Computed values

At the r²SCAN level, W diffusion along the Σ11 [1-10] symmetric tilt boundary with a (113) boundary plane in fcc Ir (remark: this method missed its lab check) shows an activation energy for diffusion along [1-10] (including any defect formation energy) of 2.91 eV, an activation energy for diffusion along [33-2] (including any defect formation energy) of 4.32 eV, a change in diffusion activation energy from bulk to boundary (direction of lowest activation energy) of -1.96 eV and a difference between grain-boundary and bulk activation energies plus segregation energy (lowest-barrier direction) of -2.00 eV. According to RPBE, Mo grain-boundary diffusion in fcc Rh along the Σ5 (310)[001] symmetric tilt boundary (remark: the same calculation in r2SCAN missed its lab check) has an activation energy for diffusion along [001] (including any defect formation energy) of 1.45 eV, an activation energy for diffusion along [1-30] (including any defect formation energy) of 1.64 eV, a change in diffusion activation energy from bulk to boundary (direction of lowest activation energy) of -2.23 eV and a difference between grain-boundary and bulk activation energies plus segregation energy (lowest-barrier direction) of -2.41 eV. At the r²SCAN level, Re diffusion along the (10-11)[1-210] symmetric tilt grain boundary in hcp Ru (remark: this method missed its lab check) shows an activation energy for diffusion along [1-210] (including any defect formation energy) of 3.96 eV, an activation energy for diffusion along [10-1-2] (including any defect formation energy) of 4.57 eV, a change in diffusion activation energy from bulk to boundary (direction of lowest activation energy) of -1.34 eV and a difference between grain-boundary and bulk activation energies plus segregation energy (lowest-barrier direction) of -1.41 eV.